formula, symmetry, system, functional, remark, result
rhombohedral ordered Zr0.5Ti0.5Ge, R-3m, "+1.6% [0001] uniaxial strain, lateral dimensions fixed", rev-vdW-DF2, doubtful, average electron speed at the Fermi level 3.727 10⁵ m/s
SnSeTe, -, 2D sheet, PBE, -, DOS near EF (about ±0.2 eV) 0.621 states/eV per atom
hexagonal Co4FeDy, P-6m2, -, LAK, -, net magnetic moment μ 2.31 μ_B/atom
rhombohedral ZrAl2SrO6, R32, under 8 GPa pressure, PBEsol, -, atomic volume 9.8 A^3/atom